crystal	symmetry	system	method	remark	result
post-reactive complex for Al(C2H5)3 + Si2H6 → AlH(C2H5)2 + CH3CH2SiH2SiH3 (ligand exchange, gas phase)	-	S = 0	ωB97X-D3(BJ)	-	entropy difference ΔS vs. free reactants (298 K, 1 bar) -164.5 J/(mol K); Al···Si separation in the additional bonding contact between the reactants 3.05 Å; Al-Si Mayer bond order (extra bond between the reactants) 0.14; Al···H separation in the additional bonding contact between the reactants 1.95 Å; Al-H Mayer bond order (extra bond between the reactants) 0.20; Hirshfeld partial charge summed over the first reactant's atoms 0.01 e
Σ5 (430)/(100)[001] asymmetric tilt grain boundary in fcc Au	-	-	r2SCAN meta-GGA	this method missed its lab check	specific grain boundary energy 0.388 J/m2; excess volume per unit area 0.38 Å
4H-SiC	-	gold at an interstitial site, net magnetization 1 μB (q = +2), 0 μB (q = +1), metastable geometry for q = +1	HISS	such values missed their lab check	vertical emission energy for recombination of a conduction band electron with the defect in charge state +2 2.60 eV; vertical defect-to-conduction-band transition energy, initial charge +1 3.30 eV; photon energy of vertical emission on hole capture at charge +1, if radiative 0.38 eV; E_abs for hole photoemission to the valence band from q = +2 (vertical) 1.08 eV
bare Mo(110) versus amorphous SiO2 with 4.1 OH per nm²	-	initial uptake of HfCl4 after the inhibitor acetylacetone (enol) (100 Pa; a layer with a one-molecule gap in each cell wherever it stays), precursor at 10 Pa	transition-state theory on r²SCAN+rVV10 (no better than guessing on published processes)	this method missed its lab check on sticking probabilities; first steps on ideal surfaces, not a film's selectivity; one patch of a glass that a learned potential made; the limits are for a further step that takes 1 s or no time; the slab has a lower form; this approach missed its lab check on selectivity; uptake on Mo(110) may be too low	lower estimate of log10 of the relative uptake rate, Mo(110) vs. SiO2, at T = 250 °C -1.4; lower estimate of log10 of the relative uptake rate, Mo(110) vs. SiO2, at T = 350 °C -3.9; upper limit of log10 of the uptake rate on Mo(110) over that on SiO2 at 250 °C 0.0; upper limit of log10 of the uptake rate on Mo(110) over that on SiO2 at 350 °C 0.0
diamond cubic Si	Fd-3m	vanadium (V, which isn't a vacancy) on Si's site, charge 0, spin 1/2, about D2d symmetry, nucleus: Si with 4 Si at 2.35 to 2.36 Å, 5.98 Å from the atom with the most spin, mean of 8 alike	r²SCAN on HSE06 geometries	the ground state is unsure; sensitive to the k-mesh	local spin population from Voronoi analysis -0.004 electrons
Al6Re	Cmcm	monocrystalline with (010) top facet, current flow along [100], zero surface specularity	r²SCAN + a Boltzmann size-effect model	not checked against measurements; its bulk resistivity comes from a calculation that missed its lab check	resistivity of a 5 nm wide square wire at 295 K 229 μΩ·cm; resistivity of a 10 nm wide square wire at 295 K 155 μΩ·cm; resistivity of a 20 nm wide square wire at 295 K 118 μΩ·cm
TiN(111) with a full O layer on the sites of the next N layer and one third of the O terminated by H, versus amorphous SiO2 (4.1 OH/nm²)	-	initial uptake of HfCl4 after the inhibitor butylphosphonic acid (100 Pa; a full layer wherever it stays), precursor pressure of 10 Pa	transition-state theory on optB88-vdW//r²SCAN+rVV10 (no better than guessing on published processes)	r2SCAN+rVV10 missed its lab check on sticking probabilities; first steps on ideal surfaces, not a film's selectivity; one patch of a glass that a learned potential made; the slab has a lower form; this approach missed its lab check on selectivity; uptake on SiO2 may be too high; uptake on oxidised TiN is rough	lg of the uptake rate on surface-oxidised TiN relative to that on SiO2, at 150 °C 0.0; lg of the uptake rate on surface-oxidised TiN relative to that on SiO2, at 250 °C 0.0; lg of the uptake rate on surface-oxidised TiN relative to that on SiO2, at 350 °C 0.0
a-InGaZnO (In:Ga:Zn = 5:1:3)	-	O atom (bonded to 3 In; to 4 In without the defect; 3.58 Å from the defect) at an O vacancy holding one H (charge -1; as H on metal; the missing O was bonded to 3 In and 1 Zn; nearest metals In at 1.9 Å, Zn at 2.3 Å, In at 2.3 Å, In at 2.5 Å and In at 3.7 Å)	HSE06 on r²SCAN geometries	such values missed their lab check; a learned potential made the glass; it may ionize in a larger cell; metals trap two of the electrons, and in HSE06 such forms are almost never as stable as charge +1; the sign means little, as η is near 1	C_Q(¹⁷O) 3.96 MHz
the gas-phase dissociation MoF3Cl2⁺ → MoF2Cl2⁺ + F	-	-	ωB97M-V//ωB97X-D3(BJ)	not checked against measurements	D(0 K) 3.03 eV
a free-standing (111) film of 5 cation layers cut from monoclinic (P21/c) HfO2	-	with 1 × (O replaced by 2 Cl) on each face per 49 Å² cell	r²SCAN+rVV10	not checked against measurements	⟨d(Cl–cation)⟩ for surface Cl bound to 1 cation 2.44 Å; average Bader charge q(Cl) at surface sites with 1 nearest-neighbour cation -0.67 e; avg. bond length of surface Cl (CN = 2) 2.58 Å; average Bader charge of 2-fold coordinated surface Cl -0.67 e; avg. bond length of surface O (CN = 2) 1.97 Å; average Bader charge of 2-fold coordinated surface O -1.24 e
tetragonal (P42/nmc) ZrO2 with V on 12.5% of the cation sites and compensating vacancies on 3.12% of the cation sites	-	stress-free, one quasi-random Zr27V4O64 cell	DFT (PBEsol)	the same calculation in r2SCAN+rVV10 missed its lab check; the tetragonal cell is distorted, and is tetragonal only on average	mean static relative permittivity at constant strain 32.1; smallest principal static relative permittivity, strain-clamped 22.4; intermediate principal component of the static permittivity tensor (clamped) 34.1; largest principal static εr at constant strain 39.7
gaseous GeH2(OMe)2⁺	-	doublet, cation of: dimethoxygermane	ωB97X-D3(BJ)	-	lowest sum of Hirshfeld atomic spin populations over one methoxido ligand 0.00; highest single-ligand methoxide spin population (Hirshfeld analysis) 0.96
ZnInGaO4	R3m	nitrogen at the oxygen position, 1×10²⁰ cm⁻³ neutral defects on Ga3Zn1-coordinated oxygen sites of the ordered structure, 1 unpaired spin each	HSE06 (partly with r²SCAN force constants) + T-matrix and Boltzmann transport	the same calculation in r2SCAN missed its lab check; leaves out scattering by the defect's spin or reorientation; the real, disordered material conducts heat much less well	lattice thermal conductivity perpendicular to the c axis at 300 K 27.8 W/(m·K); c-axis lattice thermal conductivity κL at 300 K 19.4 W/(m·K)
one added water molecule (whole or as two hydroxyls) in amorphous In-Ga-Zn oxide (In:Ga:Zn = 1:1:4)	-	at a site beside a void where it rests at charge 0 as two hydroxyls, with O bonded to Zn at 2.11 Å, In at 2.26 Å, and O bonded to Zn at 1.97 Å, Zn at 2.08 Å, Zn at 2.18 Å	DD-PBE0	a learned potential made the glass; not checked against measurements, and a related check on crystals missed; one site in one model; includes a lasting rearrangement of the glass	energy of two hydroxyls relative to the intact molecule -0.56 eV
orthorhombic ZrO2 (space group Pbca, antipolar)	-	εxx = εyy = 0% referred to the polar phase's (001) plane, this phase's own lowest-energy orientation	DFT-LDA	not checked against measurements	pseudocubic lattice parameter, shortest axis 4.990 Å; intermediate-length cell edge in the pseudocubic setting 5.016 Å; maximum pseudocubic lattice parameter 5.213 Å
amorphous oxide of In and Zn in the atomic ratio 1:3	-	nearest metal to an H on metal at an O vacancy holding two H (charge +2)	r2SCAN meta-GGA	such values missed their lab check; a learned potential made the glass	⁶⁷Zn QCC magnitude (C_Q), avg. of 4 sites where the metal is Zn 16.7 MHz; ⁶⁷Zn NMR quadrupolar coupling magnitude abs(C_Q), lowest of 4 Zn sites 10.8 MHz; maximum absolute nuclear quadrupole coupling constant C_Q of zinc-67 among 4 sites where that atom is zinc 24.4 MHz; 1σ width of the distribution of zinc-67 quadrupolar coupling (C_Q) magnitudes over 4 Zn sites 5.7 MHz